D0a Pt$_3$Nb; r²SCAN; mass per unit volume: 17.93 g/cm^3; E$_{hull}$ (compound itself excluded from the hull): -78 meV atom⁻¹; N(E$_F$): 0.56 per eV per atom
Ge(TeO3)2 in P21/c; r²SCAN; vertical energy gap from the conduction band edge to the next band up: 0.68 eV; smallest energy separation to the next band among states near the valence band maximum: 0.00 eV; smallest principal effective mass of holes: 2.13 mₑ; highest hole effective mass in any crystal direction: 5.73 mₑ; splitting between the spin-up and spin-down valence band maxima: 0.00 eV; VB1–VB2 splitting at the VBM: 0.18 eV
Mg17TlAl11 in Cm; r²SCAN; K$_0$: 53 GPa
La3AgSn3 in C2/m; r²SCAN; ΔE$_f$: -0.8 eV atom⁻¹
SrCaLaNbO6 in Pc; r²SCAN; mean atomic volume: 14 Å3/atom
HfSiO$_4$ (hafnium silicate) in I4$_1$/amd, neutral O vacancy; r2SCAN with the RPA's correction; V_O formation energy (RPA-corrected): 6.28 eV
Lu$_8$Ge$_3$VO$_{20}$ in P1; r²SCAN (remark: the magnetic order is undecided); net magnetization: 0.0 μB/atom
beta-silicon carbide, Fe-for-Si substitution; the study of a defect (r2SCAN, along one configuration coordinate); defect emission linewidth (FWHM) at T = 300 K: 0.34 eV; defect Huang-Rhys factor S: 2.9
ordered ZnSe$_{0.8}$S$_{0.2}$ in I-4m2; r²SCAN; net magnetization: 0.0 μB/atom
Nb$_2$SrO$_4$ in Pbcm; r²SCAN; elastic shear modulus: 80 GPa; E: 207 GPa
In$_2$BaO$_4$ in P2$_1$/c, Cu interstitial; a hydrogen-like model (on r2SCAN's band mass) (remark: a hydrogen-like estimate); donor ionisation energy E$_C$ − E$_D$ calculated with DD-RSH-CAM: 0.01 eV
CuVP2Se6 in P1; r2SCAN+rVV10; ΔE$_f$: -0.4 eV atom⁻¹